Simulation summary

r2SCAN+U predicts that EuPb3 (space group Pm-3m) has a Néel temperature of 21 K and a mean-field ordering temperature of 30 K. In the lab, it shows a Néel temperature of 22 K (AuCu3 type).